DFT results

Task: estimate the HSE06 result for Os on the Hf site in monoclinic HfO₂ (charge 0, spin 1, about C1 symmetry, nucleus: O with 1 Os at 1.98 Å and 2 Hf at 2.07 to 2.09 Å, 1.98 Å from the atom with the most spin).
Answer: p-orbital spin population in the atom's PAW sphere 0.022 electrons